First-principles data

CeAs5 in No. 11, at 4.5 GPa
functional: PBEsol
mean atomic volume: 20.2 Å3/atom

C4H10S in No. 1
functional: r2SCAN+D3(BJ)
directionally averaged hole effective mass (harmonic mean): 3.699 m_0

Mg2TaPt4Si3 in No. 115
functional: PET-OMat-S (machine-learned potential)
E_f: -0.61 eV atom⁻¹

Mg5Zr4 in No. 139
functional: PBEsol
mean atomic volume: 22.2 Å3/atom

Zn4SeTe2S in No. 8, +1.6% uniaxial strain along [001]
functional: HSE06
average electron effective mass: 0.16 m_0

LiH2I in No. 11, +0.75% biaxial strain in the (001) plane
functional: rev-vdW-DF2
longest H–neighbour distance in the first coordination sphere: 0.766 Å
strain perpendicular to the (001) plane: -1.297 %

Pt5AgSi in P4/mmm
functional: PET-OMat-S (machine-learned potential)
mean atomic volume: 16.0 Å3/atom

FePdP in No. 129
functional: revTPSS
remark: doubtful: it includes the strain energy of another functional's geometry
E_f: -0.50 eV atom⁻¹